Computed values

Formula, Space group, System, Functional, Remark, E_surf [J m-2]
GeN₂Sr₆ (010) surface, "C2/m, monoclinic", 7.9 Å thick, HSEsol, doubtful: it includes the strain energy of another functional's geometry, 0.5
Ga₃NPSb (010) surface, "Cm, monoclinic", 3.7 Å thick, MACE-MPA-0 (machine-learned potential), -, 0.4
CGaTi₆ (112̄0) surface, "R3̄, rhombohedral", 3.9 Å thick, DFT (r2SCAN), -, 2.1
Mg2PtAg3O6, C2/m, "(010) surface, 13.8 Å film", DFT (r2SCAN), -, 1.0
BaBr₆Ca₂ (112̄0) surface, "P3̄1m, trigonal", 7.4 Å thick, DFT (r2SCAN), -, 0.2
BaCrO₄Sr (010) surface, "P2₁/m, monoclinic", 14.4 Å thick, SevenNet-l3i5 (machine-learned potential), -, 0.4
Al₂Co₃Cu (112̄0) surface, "P3m1, trigonal", 6.5 Å thick, PET-OMat-S (machine-learned potential), -, 1.7
V2Co2Zn, P4/mbm, "(100) surface, 10.1 Å film", DFT (LDA), doubtful: it includes the strain energy of another functional's geometry, 3.4